trigonal RbGaPH in P3m1, (11-20) face, thickness t = 3.9 Å
functional: MS1
calculated band gap: 2.33 eV

trigonal ordered Ga0.5Al0.5As in P-3m1, (11-20) face, thickness t = 5.6 Å
functional: HSE
calculated band gap: 0.00 eV

trigonal Fr3HF2 in P-3m1
functional: DD-r²SCANH+SOC
calculated band gap: 5.22 eV

hexagonal Ta2Co3Si in P63/mmc, (10-10) face, thickness t = 8.3 Å
functional: HSE
calculated band gap: 0.00 eV

monoclinic Nb4Pt in C2/m
functional: GGA-PBEsol
calculated band gap: 0.00 eV

MgScIr2Ga2, (11-20) film, about 9 Å thick, with In for the outermost Ga
functional: HISS
calculated band gap: 0.00 eV

CoCu6 in R-3
functional: HSE
calculated band gap: 0.00 eV

hexagonal Zr2Ga in P63/mmc, (11-20) face, thickness t = 9.6 Å
functional: HSE12s
calculated band gap: 0.00 eV
measured: bulk Zr2Ga (C16, I4/mcm): band gap 0 eV (a metal, no gap)

orthorhombic CdGePAs in I212121
functional: HSE
calculated band gap: 1.06 eV

tetragonal MnPd2Ga in I4/mmm
functional: HSE
calculated band gap: 0.00 eV

tetragonal In2AsBi in I-42d, (1 1 0) face, thickness t = 6.9 Å
functional: GGA-PBEsol
remark: doubtful: the gap is so narrow that the bands may be crossed or inverted
calculated band gap: 0.06 eV

hexagonal Zr3Rh2PdAl3 in P-62m, (10-10) face, thickness t = 12.3 Å
functional: r²SCAN+SOC
calculated band gap: 0.00 eV

hexagonal MgIn2P2 in P63/mmc
functional: HSE
calculated band gap: 0.00 eV

hexagonal Ca2Cu3Zn in P63/mmc, (10-10) face, thickness t = 9.2 Å
functional: r²SCAN
calculated band gap: 0.00 eV

hexagonal V4AuAlC2 in P-6m2, (11-20) face, thickness t = 5.8 Å
functional: HSE
calculated band gap: 0.00 eV

tetragonal SrLa4Se5 in I4/mmm, (1 1 0) face, thickness t = 6.0 Å
functional: HSEsol
calculated band gap: 0.00 eV

Zr2GaC in R3m, (11-20) surface, 9.9 Å film
functional: vdW-DF3-opt1
calculated band gap: 0.00 eV

orthorhombic Ca2Zn2S3O in Pmm2
functional: optB88-vdW+U
calculated band gap: 1.89 eV

BaAgF6 in C2/m, (010) surface, 11.5 Å film
functional: LDA
calculated band gap: 0.00 eV

rhombohedral RbAu3Sn in R3m
functional: revTPSS
calculated band gap: 0.00 eV

Pt2SSe2Te in P21, sheet, 3 layers
functional: HSE12+SOC
calculated band gap: 1.58 eV

RbKNaSb in F-43m, (110) surface, 14.4 Å film
functional: GGA-PBEsol
calculated band gap: 0.41 eV

MgTiN2 in R-3m
functional: MGGAC
calculated band gap: 0.90 eV

orthorhombic ordered Na0.8Li0.2I in Immm, (1 0 0) face, thickness t = 4.4 Å
functional: r²SCAN
calculated band gap: 4.27 eV